TlInCl4Br2 (P1) was studied in HSE06+D3, where its calculated bandgap energy equals 3.24 eV.